DFT results

In the lab, RbCl (Fm-3m) shows an electronic permittivity of 2.18 (square of refractive index). r2SCAN predicts that rock-salt RbCl in Fm-3m has an ε_∞ (r2SCAN) of 2.28.